* In2Al2AsSb3 in No. 115: PBEsol lowest ω_opt(Γ) (< 0 if imaginary) 42.75 1/cm
* PbSnSSe in No. 160, +2.4% biaxial strain in (0001), no Poisson relaxation: PET-OMat-S (machine-learned potential) lowest ω_opt(Γ) (< 0 if imaginary) -39.05 1/cm
* CsBrF2 in No. 58, +1.5% isotropic strain within the (010) plane: r²SCAN lowest ω_opt(Γ) (< 0 if imaginary) 25.87 1/cm, ε_∞ (isotropic average) 2.248, zero-frequency electronic refractive index (directional average) 1.499
* KCuC2 in P4/mmm: HSE06 lowest ω_opt(Γ) (< 0 if imaginary) 65.75 1/cm
* TiVS2Te2 in P-6m2, on the lattice of TiMoS2Te2: rVV10 lowest ω_opt(Γ) (< 0 if imaginary) 25.80 1/cm
* Zn2STe in No. 160, [0001]–[1-100] shear strain: +1.8%: PET-OMat-S (machine-learned potential) lowest ω_opt(Γ) (< 0 if imaginary) 34.43 1/cm
* PbCd2Se3 in No. 44, with the lattice vectors of PbCd2S3: r²SCAN lowest ω_opt(Γ) (< 0 if imaginary) -35.63 1/cm, ε_∞ (isotropic average) 6.900, zero-frequency electronic refractive index (directional average) 2.627
* As4SiS8 in No. 216, P = 0.5 GPa: PBEsol lowest ω_opt(Γ) (< 0 if imaginary) 64.07 1/cm, ε_∞ (isotropic average) 11.43, zero-frequency electronic refractive index (directional average) 3.381, optical birefringence (extraordinary minus ordinary) 0.000
* In3ScO6 in No. 148, with the lattice vectors of Y3ScO6: r²SCAN+D3(BJ) lowest ω_opt(Γ) (< 0 if imaginary) 90.86 1/cm, ε_∞ (isotropic average) 4.565, zero-frequency electronic refractive index (directional average) 2.136, optical birefringence (extraordinary minus ordinary) -0.052
* AcAgOSe in No. 129, +1% isotropic strain within the (110) plane: PBEsol lowest ω_opt(Γ) (< 0 if imaginary) 43.61 1/cm
* Be4SO3 in Amm2, +2% biaxial strain in the (001) plane, other dimensions held: r²SCAN+D3(BJ) lowest ω_opt(Γ) (< 0 if imaginary) 146.0 1/cm, ε_∞ (isotropic average) 3.625, zero-frequency electronic refractive index (directional average) 1.904
* RbNa5P2 in No. 156: PBEsol lowest ω_opt(Γ) (< 0 if imaginary) 58.30 1/cm